* low-cristobalite SiO2 (101) facet terminated by single silanols at 4.9/nm², Sb atom (in C4H10O2Sb; bonded to 2 O, and to O of the surface) of the adsorbed product of the step O-H* + Sb(OEt)3 → O-Sb(OEt)2* + EtOH, coverage 0.61 per nm²: r²SCAN ΔSCF on r²SCAN+rVV10 geometries (remark: not checked against measurements; the product may have lower forms) initial-state part of the Sb 3d5/2 shift (relative to Sb bonded to 3 O in gaseous Sb(OEt)3) 0.78 eV